Q: What does rev-vdW-DF2 give for the band of the symmetric Hf-N stretch of N bonded to two C and Hf (mixed with the rock of CH3 bonded to N; symmetric N-C stretch of CH3 bonded to N; one mode per cell) at the reacting site after the step Zn-O-H* + Hf(NMe2)4 → Zn-O-Hf(NMe2)3* + HNMe2 (earlier: ZnMe2 binds at O-H and loses Me as CH4, then H2O replaces the grafted group's Me with OH, releasing CH4) on low-cristobalite SiO<sub>2</sub>(101) (single-silanol coverage: 4.9 nm⁻²) (simulation cell of 1.6 nm²) (remark: not checked against measurements; the product may have lower forms)?
A: The infrared intensity (per cell, field normal to the surface) is 11 km/mol.

Q: What does harmonic transition-state theory on RPBE//rev-vdW-DF2 give for BH<sub>3</sub>* + F* → BH<sub>2</sub>* + HF* over Rh(111) at an F precoverage of 11.9 per nm² (A = 1.01 nm²) (remark: an adsorbed state may be short-lived; only an estimate, as no saddle converged)?
A: The log10 of the backward rate constant in s⁻¹ (300 °C, per site at unit coverages) is -10.5.

Q: What does RPBE//rev-vdW-DF2 give for the dissociation of adsorbed AlCl3 into adsorbed AlCl2 and Cl on the F-covered, Al-terminated RuAl(100) surface (13.0 F nm⁻²) (in-plane cell area 1.07 nm²) (remark: the barrier may be too high, as the path starts above the reactants' lowest state; the saddle has no imaginary mode on a rigid slab; the surface itself rearranges; the layer rearranges into a higher form than its reference, and a lower one may exist; it binds differently on the clean surface; the clean surface's value is doubtful)?
A: The energy of the transition state less that on the clean surface, both relative to the gas is 1.55 eV.

Task: estimate the PBEsol on r²SCAN geometries result for a Sn-on-Si substitution (SnSi) in cubic Mo<sub>3</sub>Si (Pm-3n) (Δμ<sub>i</sub> ≤ 0 and vacancy E<sub>f</sub> ≥ 0 as the only bounds on the rich limits, no limits from other compounds) (remark: not checked against measurements).
Answer: solution energy (Mo-rich, Sn from bulk Sn) 0.38 eV and solution energy (Si-rich, Sn from bulk Sn) 1.86 eV